crystal	symmetry	case	functional	transition level (+1/-1) above E$_{v}$ [eV]	transition level (+1/-1) below E$_{c}$ [eV]
In1 Se3	P1	substitutional P impurity at the Se site (PSe), crystallographic site 1a located at 0.98, 0.73, 0.35	HSE06	0.48	0.93